We ran DD-r²SCANH on the Se<sub>O</sub> defect (site 2 of 3) in BaO<sub>4</sub>W [P2<sub>1</sub>/m, no. 11] (sublattice concentration 1/16) and found that its calculated largest eigenvalue gap in the neighborhood of the Fermi level is 3.932 eV and its calculated ε(lowest unoccupied) − ε(highest occupied) is 3.932 eV.